Simulation summary

Crystal, Symmetry, Theory, Remark, E − E(F4̄3m) [meV/atom]
SnInCu, No. 131, WC, doubtful: it includes the strain energy of another functional's geometry, -1.73